Within DFT-r2SCAN, intermetallic CoPtCu₃ (Cm) is found to have a density of electronic states g(E) within roughly 0.4 eV on either side of the Fermi level of 0.472 states/eV per atom, a spin polarisation of the electronic states near the Fermi level of -34.98 %, a G_VRH of 70.11 GPa, a Young's modulus (Voigt–Reuss–Hill average) of 187.1 GPa, a largest local magnetic moment (spin contribution) of 2.007 Bohr magnetons and a Hill-averaged Poisson ratio of 0.334.

Within TM, a Ga_Al center in intermetallic Fe₃Al (Fm-3m) (1 in 8) is found to have a density of electronic states g(E) within roughly 0.4 eV on either side of the Fermi level of 0.931 states/eV per atom, a spin polarisation of the electronic states near the Fermi level of -45.10 %, a net spin magnetization integrated over the cell of 52.41 Bohr magnetons and a largest local magnetic moment (spin contribution) of 2.390 Bohr magnetons.

Within DFT-PBEsol, a Hg_In center in intermetallic YScInAl (P4mm) (1 in 8) is found to have a density of electronic states g(E) within roughly 0.4 eV on either side of the Fermi level of 0.610 states/eV per atom.

intermetallic Mo₂Ir₃Co₃ (P-6m2) was studied in HISS (remark: doubtful: the cells may be in different spin or electronic states, so their differences needn't come from the stated change), where its density of electronic states g(E) within roughly 0.4 eV on either side of the Fermi level equals 0.321 states/eV per atom, its spin polarisation of the electronic states near the Fermi level equals 12.43 % and its largest local magnetic moment (spin contribution) equals 1.982 Bohr magnetons.

intermetallic Ni₃Pt (P6₃/mmc) was studied in DFT (LDA), where its density of electronic states g(E) within roughly 0.4 eV on either side of the Fermi level equals 1.726 states/eV per atom, its spin polarisation of the electronic states near the Fermi level equals -51.16 % and its largest local magnetic moment (spin contribution) equals 0.662 Bohr magnetons.

Within DFT-HSE06, intermetallic Mg₅Y₃ (Cmmm) is found to have a density of electronic states g(E) within roughly 0.4 eV on either side of the Fermi level of 0.632 states/eV per atom.

intermetallic Ti₃MoAl₂ (Cmmm) was studied in DFT-r2SCAN, where its density of electronic states g(E) within roughly 0.4 eV on either side of the Fermi level equals 0.567 states/eV per atom.

An Al_Co center in cobalt zirconium silicide (Co₂ZrSi₂) (I4/mmm) (1 in 10) was studied in DFT-PBEsol, where its density of electronic states g(E) within roughly 0.4 eV on either side of the Fermi level equals 0.567 states/eV per atom.

A Ga_Sb center (4-fold site) in strontium iridium indium antimonide (Sr₂Ir₄InSb₃) (C222) (1 in 9) was studied in SOGGA11, where its density of electronic states g(E) within roughly 0.4 eV on either side of the Fermi level equals 0.551 states/eV per atom.

Within DFT-r2SCAN, a V_Ta (q = 0) center in hafnium tantalum molybdenum silicide (Hf₂TaMoSi₂) (Pmc2₁) (24-atom cell) is found to have a density of electronic states g(E) within roughly 0.4 eV on either side of the Fermi level of 0.388 states/eV per atom.

Within DFT-r2SCAN, Pt2Ag (I4/mmm) is found to have a density of electronic states g(E) within roughly 0.4 eV on either side of the Fermi level of 0.994 states/eV per atom.

An Au_Mg (q = 0) center in magnesium gold nitride (Mg₃AuN) (Pm-3m) (40-atom cell) was studied in DFT-HSE06, where its density of electronic states g(E) within roughly 0.4 eV on either side of the Fermi level equals 0.272 states/eV per atom.

A Rh_Au center in β-AuTi₃ (Pm-3n) (1 in 8) was studied in DFT (LDA), where its density of electronic states g(E) within roughly 0.4 eV on either side of the Fermi level equals 1.180 states/eV per atom.

intermetallic BaCuSn (P6₃/mmc) was studied in optPBE-vdW, where its density of electronic states g(E) within roughly 0.4 eV on either side of the Fermi level equals 0.725 states/eV per atom.

Within DFT-r2SCAN, intermetallic Co₃Ag₂Cu₃ (P3m1) is found to have a density of electronic states g(E) within roughly 0.4 eV on either side of the Fermi level of 0.534 states/eV per atom, a spin polarisation of the electronic states near the Fermi level of -48.23 % and a largest local magnetic moment (spin contribution) of 2.000 Bohr magnetons.

Within OFR2, zirconium nickel germanide (Zr₂NiGe₂) (C2/m) is found to have a density of electronic states g(E) within roughly 0.4 eV on either side of the Fermi level of 0.520 states/eV per atom.